{"formula": "α-cristobalite SiO2(101) with 4.9 single silanols per nm²", "case": "C atom (bonded to 3 H and C; one of 3 alike) of intact adsorbed Y(EtCp)3, coverage 0.61 per nm²", "xc": "r2SCAN ΔSCF on r2SCAN+rVV10 geometries", "remark": "its lab check passed, but had no case like this", "core-level C 1s binding energy (from the vacuum level of the adsorbate-free surface, calibrated to one measured line) [eV]": 289.89}
{"formula": "clean (-111)-oriented monoclinic ZrO2 surface", "case": "C atom (bonded to 3 H and C; one of 4 alike) of intact adsorbed Zr(NEtMe)4, surface concentration Γ = 0.75 nm⁻²", "xc": "HSE06 ΔSCF on r2SCAN+rVV10 geometries", "remark": "its lab check passed, but had no case like this", "core-level C 1s binding energy (from the vacuum level of the adsorbate-free surface, calibrated to one measured line) [eV]": 289.74}